Computed values

* CdPbSeTe (space group P4/nmm), at p = 3 GPa: r²SCAN median energy of optical transitions 2.586 eV
* CdPb3SSe3 (space group Immm), Imm2 order with 42% unlike pairs: M06 median energy of optical transitions 3.931 eV